Calculations on an In atom (bonded to 5 O; 3.74 Å from the defect) at an O vacancy holding one H (charge -1; as H on metal; the missing O was bonded to 1 In and 2 Zn; nearest metals Zn at 1.9 Å, In at 2.2 Å, Zn at 2.4 Å, Ga at 3.0 Å and Zn at 3.5 Å) in a-InGaZnO4 with LAK on r²SCAN geometries (remark: such values missed their lab check, which had only other elements; a learned potential made the glass; metals trap two of the electrons, and in HSE06 such forms are almost never as stable as charge +1) yield a ¹¹⁵In nuclear quadrupole coupling constant (C_Q) of 217 MHz.